Computed values

HSE06 (CP2K, on relaxed structures) run on site-to-site hopping of boron along the Si⁰–Si²⁺–O linkage at the SiO2/Si(001) boundary (model A, entry 20, Si–Si bond of 2.36 Å, Si–O–Si bond angle of 139°) finished: formation energy E_f relative to the atom in bulk crystalline Si = 2.35 eV
r2SCAN (our DFT code, on a learned potential's structure, coarse mesh) run on H-segregated Σ13(134) tungsten grain boundary (interstitial position 2) finished: energy of segregation per defect = -0.97 eV, GB energy = 1.93 J m⁻²
r2SCAN run on S-doped Cu Σ5(210) GB (interstitial site 1) finished: energy of segregation per defect = -1.25 eV, GB energy = -0.39 J m⁻², excess volume = 1.34 angstrom
LDA (SIESTA, on a learned potential's structure, single-ζ) run on O-segregated Σ13(320) copper grain boundary (interstitial position 1) finished: RA product = 0.796 fΩ m²
r2SCAN run on Σ13(134) grain boundary in molybdenum with oxygen occupying interstitial position 1 and carbon occupying interstitial position 3 finished: excess volume = 0.520 angstrom, RA product = 1.170 fΩ m²
r2SCAN (our DFT code, on a learned potential's structure, mesh ang: 32) run on Si-doped Ir Σ5(310) GB (interstitial site 1) finished: energy of segregation per defect = -1.23 eV
HSE06 (our DFT code, free layers: 2, k points: 18, layers: 4) run on atomic oxygen on a Hf monolayer on Nb/Hf(0001) finished: O adatom adsorption energy (1/4 ML) = -6.49 eV
kinetic Monte Carlo on the mean of r2SCAN and BEEF-vdW run on oxygen on a monolayer of Ru on Pt(111), after 3 L of O2 at 400 K finished: oxygen coverage θ_O = 0.26 ML
r2SCAN run on substitutional S on Ge site 3 (4 Ti and 3 Si neighbors) in the amorphous Ti0.50(Si,Ge)0.50 contact film on Si0.5Ge0.5 (wide sample 3) finished: ΔV on dopant incorporation = 5.28 Å³, residual energy after dopant removal = 0.24 eV, absolute value of the volume change that persists after the dopant is removed = 1.1 Å³
MP2 (Psi4, basis: jun-cc-pV(Q+d)Z) run on reaction of F3Si–OSiF3 with HF and CH3OH finished: activation energy = -0.122 eV
HSE06 (CP2K, on relaxed structures, auxiliary basis: admm-tz2p, mesh: 1, relaxer: hse06) run on P migration along Si⁴⁺-O-Si⁴⁺ in amorphous SiO2 (model A, across site 28, Si-O-Si angle 140°) finished: reaction energy of the hop = 0.260 eV
r2SCAN (CP2K, on a learned potential's structure, mesh ang: 28, transmission mesh ang: 130) run on Σ = 3 (111) boundary in molybdenum with S_Mo at the site of small free volume finished: RA product = 1.282 fΩ m²
r2SCAN (VASP, unrelaxed, cutoff ev: 500, datasets: semicore) run on Si-site Ga at the junction of amorphous Ti0.50Si0.50 with Si (wide sample no. 9, plane 1, site no. 5, local environment: 2 Ti, 3 Si) finished: segregation energy with respect to a bulk site = -1.01 eV, ΔΦ_Bn = 0.061 eV
HSE06 + SOC run on C dopant in a void of the amorphous Ti0.33Si0.67 contact layer on Si (sample 4, site 1, no neighboring atoms) finished: segregation energy with respect to a bulk site = 0.76 eV, ΔΦ_Bn = -0.095 eV
HSE06 (our DFT code, k points: 6) run on oxygen adlayer on a Ni(111) slab at +2% strain with the second metal layer replaced by Co finished: O adatom adsorption energy (1/4 ML) = -2.09 eV, work-function change Δφ at 1/4 monolayer = 1.1 eV
r2SCAN (VASP, unrelaxed, k points: 3) run on P_Si at the a-Ti0.50Si0.50/Si contact (plane 4, site 7, 4 Si neighbours, wide sample 5) finished: segregation energy with respect to a bulk site = -0.39 eV, ΔΦ_Bn = -0.489 eV